1. Nb₈Cu₃Ag (I4mm, #107): r2SCAN meta-GGA ΔE_f 0.08 eV per atom
2. Rb4AuI3 (Cmmm): r2SCAN meta-GGA a-axis lattice constant 10.33 Å, lattice parameter b 14.61 Å, c lattice constant 5.165 Å, ρ 3.918 g/cc, average nearest-neighbour interatomic distance 3.620 Å, shortest Au–X distance (X in the first shell) 3.585 Å
3. NbSn₂ (I4/mmm, #139): HSE06 hybrid DFT (remark: doubtful: it includes the strain energy of another functional's geometry) ΔE_f -0.10 eV per atom
4. Cs₂NaZnF₆ (Fm3̄m, #225), at 16 GPa: r²SCAN+D3(BJ) (remark: doubtful: the average over energy may be far from the value at the Fermi level itself, and can even change the other way) density of states N(E) averaged over approximately E_F ± 0.2 eV 1.015 states/eV per atom
5. Sr₂SnO₃F₂ (P4/nmm, #129): r2SCAN meta-GGA ΔE_f -3.02 eV per atom
6. SrBaNH (R3m, #160): TPSS volume 21.8 A^3/atom
7. NaBrF₂ (P6₃/mmc, #194): DFT (PBEsol) hole effective mass m_h* harmonically averaged over directions 1.315 m0
8. InGa₂B₂As₅ (R3m, #160): r2SCAN meta-GGA volume 20.1 A^3/atom
9. Ti3NbC2N2 (P4mm): DFT (PBEsol) volume 9.9 A^3/atom
10. Ba₂AuN (R3m, #160): mBEEF ΔE_f -0.71 eV per atom
11. TaPd₂Al (P4/mmm, #123), biaxial ε_∥ = +2%, (001) plane: MS2 density of states N(E) averaged over approximately E_F ± 0.2 eV 0.626 states/eV per atom, Fermi-surface average of v_F 5.242 10⁵ m/s
12. ScRhCuSi₂ (I4̄m2, #119): BEEF-vdW density of states N(E) averaged over approximately E_F ± 0.2 eV 0.639 states/eV per atom
13. LiCdSb (P6₃mc, #186): DFT (PBEsol) volume 23.5 A^3/atom
14. Cd3ZnS3Te (Pm), -1% biaxial strain in the (010) plane: DFT (PBEsol) (remark: without LO-TO splitting) highest-frequency Γ mode without LO–TO splitting 307 cm⁻¹
15. In₂GaAlN₄ (I4̄, #82): AM05 hole effective mass m_h* harmonically averaged over directions 0.359 m0
16. InAl₂BP₄ (R3m, #160): r2SCAN meta-GGA volume 19.5 A^3/atom
17. Sc₄As₃Se (Cmmm, #65): DFT (PBEsol) lowest optical-branch frequency at the BZ center (negative for an imaginary mode) 104.2 cm⁻¹
18. NaCuHgSnSe₄ (I4̄, #82), +2.4% (110) biaxial strain, out-of-plane dimension fixed: HSE06 hybrid DFT computed energy gap 0.84 eV
19. SrMgAsI (R-3m): r²SCAN+D3(BJ) ρ 4.114 g/cc, average nearest-neighbour interatomic distance 2.954 Å, a-axis lattice constant 4.461 Å, Mg-site bond length averaged over the 4 nearest neighbours 2.694 Å
20. HfZrCr₂Mo₂ (Imm2, #44): HSE06 hybrid DFT density of states N(E) averaged over approximately E_F ± 0.4 eV 0.483 states/eV per atom, shear modulus (VRH average) 64.90 GPa, isotropic Young's modulus in the Voigt–Reuss–Hill (VRH) scheme 176.1 GPa, highest Γ-point phonon frequency of the simulation cell 333.8 cm⁻¹, mixing enthalpy with respect to F4̄3m HfZrCr₄ and F4̄3m HfZrMo₄ 21.41 meV atom⁻¹, Poisson's ratio (Hill) 0.357
21. VSe (vanadium monoselenide) (P6₃/mmc, #194), biaxial ε_∥ = -1.6%, (0001) plane: r2SCAN meta-GGA (remark: not the ground state) computed energy gap 0.00 eV
22. Ga₂Al₅As₅Sb₂ (R3m, #160): DFT (PBEsol) Debye temperature (elastic) 332.4 K
23. Al₂B (P6₃/mmc, #194): SCAN+rVV10 ΔE_f 0.18 eV per atom
24. W3S8O (Cmmm), at 2 GPa: AM05 density of states N(E) averaged over approximately E_F ± 0.4 eV 0.539 states/eV per atom